Task: estimate the DD-r²SCANH with spin-orbit coupling result for tetragonal Sr3BN3 in P4/mmm.
Answer: DD-r²SCANH E_g(min. direct) − E_g(fundamental) 0.01 eV

Task: estimate the DD-r²SCANH result for orthorhombic ScOF in Pbca.
Answer: DD-r²SCANH E_g(min. direct) − E_g(fundamental) 0.08 eV

Q: What does DD-r²SCANH give for orthorhombic Li2PO2N in Cmc21?
A: The DD-r²SCANH E_g(min. direct) − E_g(fundamental) is 0.03 eV.

Q: What does DD-r²SCANH with spin-orbit coupling give for orthorhombic BiSCl in Pnma?
A: The DD-r²SCANH E_g(min. direct) − E_g(fundamental) is 0.16 eV.

Task: estimate the DD-r²SCANH with spin-orbit coupling result for BiICl2 in C2/m.
Answer: DD-r²SCANH E_g(min. direct) − E_g(fundamental) 0.08 eV

Task: estimate the DD-r²SCANH with spin-orbit coupling result for K4MgCdO4 in I222.
Answer: DD-r²SCANH E_g(min. direct) − E_g(fundamental) 0.11 eV

Q: What does DD-r²SCANH with spin-orbit coupling give for monoclinic PoOBr2 in P21/m?
A: The DD-r²SCANH E_g(min. direct) − E_g(fundamental) is 0.00 eV.

Q: What does DD-r²SCANH with spin-orbit coupling give for Li2LaGaS4 in I-42m?
A: The DD-r²SCANH E_g(min. direct) − E_g(fundamental) is 0.12 eV.

Task: estimate the DD-r²SCANH with spin-orbit coupling result for high-temperature monoclinic BiPO4.
Answer: DD-r²SCANH E_g(min. direct) − E_g(fundamental) 0.13 eV

Task: estimate the DD-r²SCANH with spin-orbit coupling result for PbFCl-type SrBrF.
Answer: DD-r²SCANH E_g(min. direct) − E_g(fundamental) 0.00 eV

Task: estimate the DD-r²SCANH result for triclinic B4O5S in P-1.
Answer: DD-r²SCANH E_g(min. direct) − E_g(fundamental) 0.18 eV

Task: estimate the DD-r²SCANH with spin-orbit coupling result for tetragonal NaBiF4 (sodium bismuth fluoride) in P4/mmm.
Answer: DD-r²SCANH E_g(min. direct) − E_g(fundamental) 1.37 eV

Q: What does DD-r²SCANH give for KCl3 in Pnma?
A: The DD-r²SCANH E_g(min. direct) − E_g(fundamental) is 0.09 eV.

Q: What does DD-r²SCANH with spin-orbit coupling give for delafossite AgAlO2 in R-3m?
A: The DD-r²SCANH E_g(min. direct) − E_g(fundamental) is 1.37 eV.

Task: estimate the DD-r²SCANH result for Li2Ca2O3 in R-3m.
Answer: DD-r²SCANH E_g(min. direct) − E_g(fundamental) 0.42 eV

Task: estimate the DD-r²SCANH result for orthorhombic Be2P2O7 in Pmn21.
Answer: DD-r²SCANH E_g(min. direct) − E_g(fundamental) 0.16 eV

Task: estimate the DD-r²SCANH with spin-orbit coupling result for ilmenite NaBiO3.
Answer: DD-r²SCANH E_g(min. direct) − E_g(fundamental) 0.07 eV

Task: estimate the DD-r²SCANH with spin-orbit coupling result for RbAlP2O6F2 in P-3m1.
Answer: DD-r²SCANH E_g(min. direct) − E_g(fundamental) 0.00 eV

Q: What does DD-r²SCANH give for NaVO2(OH)2 in Pnma?
A: The DD-r²SCANH E_g(min. direct) − E_g(fundamental) is 0.00 eV.

Task: estimate the DD-r²SCANH with spin-orbit coupling result for HgAlP3O9 in P-6c2.
Answer: DD-r²SCANH E_g(min. direct) − E_g(fundamental) 0.10 eV

Task: estimate the DD-r²SCANH with spin-orbit coupling result for hexagonal Cs3Sc2Br9 (cesium scandium bromide) in P63/mmc.
Answer: DD-r²SCANH E_g(min. direct) − E_g(fundamental) 0.00 eV

Task: estimate the DD-r²SCANH result for Mg2AlO2(BO3) in P2/m.
Answer: DD-r²SCANH E_g(min. direct) − E_g(fundamental) 0.00 eV

Q: What does DD-r²SCANH give for beta-Li3PO4 in Pmn21?
A: The DD-r²SCANH E_g(min. direct) − E_g(fundamental) is 0.13 eV.

Q: What does DD-r²SCANH with spin-orbit coupling give for rhombohedral LaAlO3 in R-3c?
A: The DD-r²SCANH E_g(min. direct) − E_g(fundamental) is 0.02 eV.

Task: estimate the DD-r²SCANH with spin-orbit coupling result for hexagonal KCuTe (potassium copper telluride) in P63/mmc.
Answer: DD-r²SCANH E_g(min. direct) − E_g(fundamental) 0.00 eV

Q: What does DD-r²SCANH with spin-orbit coupling give for orthorhombic CsGaCl4 (cesium gallium chloride) in Pnma?
A: The DD-r²SCANH E_g(min. direct) − E_g(fundamental) is 0.00 eV.

Task: estimate the DD-r²SCANH result for tetragonal NaSiBO4 in I-4.
Answer: DD-r²SCANH E_g(min. direct) − E_g(fundamental) 0.05 eV

Q: What does DD-r²SCANH with spin-orbit coupling give for orthorhombic Ba2OBr2 in Ibam?
A: The DD-r²SCANH E_g(min. direct) − E_g(fundamental) is 0.12 eV.

Task: estimate the DD-r²SCANH with spin-orbit coupling result for tetragonal Rb2ZnHfO4 (rubidium zinc hafnium oxide) in I-4.
Answer: DD-r²SCANH E_g(min. direct) − E_g(fundamental) 0.30 eV

Task: estimate the DD-r²SCANH with spin-orbit coupling result for trigonal Th(HPO3)2 in P-3m1.
Answer: DD-r²SCANH E_g(min. direct) − E_g(fundamental) 0.00 eV

Task: estimate the DD-r²SCANH with spin-orbit coupling result for monoclinic CaYCuBr6 (calcium yttrium copper bromide) in C2.
Answer: DD-r²SCANH E_g(min. direct) − E_g(fundamental) 0.12 eV

Task: estimate the DD-r²SCANH with spin-orbit coupling result for monoclinic Ag2TiO3 (silver titanium oxide) in C2/m.
Answer: DD-r²SCANH E_g(min. direct) − E_g(fundamental) 0.05 eV